Calculations on Sc in place of Hf at the 180° domain wall on (100) in polar orthorhombic (Pca21) HfO2 (with the tetragonal pattern reversed and the polar layers in register, charge -1, defect at (0, 0, 0) of the non-polar parent's cell, one defect per 51 Å² of wall, wall moving with oxygen crossing the cation plane) with r²SCAN on r²SCAN+rVV10 geometries (remark: not checked against measurements; uncorrected for its images' field, which can attract the wall) yield an E_a for the wall step through the defect, easier direction of 0.049 eV, an energy barrier for the DW to step through the point defect, hard direction of motion of 0.206 eV, an overall energy barrier for the domain wall to pass the defect, easier direction of 0.200 eV and a ΔE_barrier for the DW to pass the defect, overall, harder direction of 0.206 eV.